DFT results

* interstitial H in amorphous In-Zn oxide (In:Zn = 1:1), mean over sites: r2SCAN meta-GGA (remark: a learned potential made the glass; probably too shallow; leaves out levels buried in the valence band, so may be too shallow; some of its traps are shallow in r2SCAN, and may ionise in a larger cell) occupied Kohn-Sham level of H relative to the CBM, charge state -1 -0.64 eV
* interstitial H in amorphous In-Ga-Zn-O with an In:Ga:Zn atomic ratio of 3:1:1, mean over 4 sites with 1 In + 1 Ga around the site: HSE06 hybrid DFT (remark: a learned potential made the glass; probably too shallow; leaves out levels buried in the valence band) occupied Kohn-Sham level of H relative to the CBM, charge state -1 -1.73 eV